Computed values

Compound; Symmetry; Theory; Energy of the lowest plasmon for the best-conducting or the mean polarisation [eV]
HfNbP; Pnma; r2SCAN, for the best-conducting or the mean polarisation; 20.94